Computed values

rev-vdW-DF2 gives a Pb atom occupying a Ga lattice site (5-fold site) in orthorhombic Ga3NiPt4La2 [C222, no. 21] (site fraction 1/9) a density of states within about 0.4 eV of the Fermi level of 0.620 states/eV per atom.

SCAN+rVV10 gives a neutral Br vacancy defect in tetragonal RuCs2Cl5Br [I4mm, no. 107] (supercell size: 36 atoms) a density of states within about 0.4 eV of the Fermi level of 0.335 states/eV per atom, a spin polarisation near the Fermi level of -95.89 %, a net spin moment of the cell of 6.998 μB and a largest spin moment on one atom of 1.409 μB.

DFT-PBEsol gives a Zr atom occupying a Ca lattice site in tetragonal CaSrSi4 [I-4m2, no. 119] (site fraction 1/5) a density of states within about 0.4 eV of the Fermi level of 0.308 states/eV per atom.

vdW-DF2 gives a P atom occupying a N lattice site (site 1 of 4) in monoclinic Al2InN2As [Cm, no. 8] (site fraction 1/12) a density of states within about 0.4 eV of the Fermi level of 0.052 states/eV per atom.

DFT (r2SCAN) gives a neutral In vacancy defect in orthorhombic Ga3InBa2 [Fmmm, no. 69] (supercell size: 24 atoms) a density of states within about 0.4 eV of the Fermi level of 0.548 states/eV per atom.

DFT (LDA) predicts that a Zr atom occupying a La lattice site (9-fold site) in tetragonal La8As5P [I-4, no. 82] (site fraction 1/16) has a density of states within about 0.4 eV of the Fermi level of 0.839 states/eV per atom.

DFT (r2SCAN) predicts that Cd substituting for Sn in Ti3Sn [Pm-3m] (1 in 8) has a density of states within about 0.4 eV of the Fermi level of 1.331 states/eV per atom.

DFT-PBEsol predicts that tetragonal ZnPd6Zr [P4/mmm, no. 123] has a density of states within about 0.4 eV of the Fermi level of 0.651 states/eV per atom.

r2SCAN+SOC predicts that Al substituting for Ga in Mg2RhGa [P63/mmc] (1 in 8) has a density of states within about 0.4 eV of the Fermi level of 0.497 states/eV per atom.

DFT-PBEsol predicts that MgScTiS4 [Imma] has a density of states within about 0.4 eV of the Fermi level of 0.481 states/eV per atom, a spin polarisation near the Fermi level of 43.10 % and a largest spin moment on one atom of 0.550 μB.

rSCAN gives tetragonal InPt9Ti2 [P4/mmm, no. 123] a density of states within about 0.4 eV of the Fermi level of 0.396 states/eV per atom.

DFT-PBEsol gives TaCo2Ga [Fm-3m] a density of states within about 0.4 eV of the Fermi level of 0.546 states/eV per atom and a spin polarisation near the Fermi level of -7.26 %.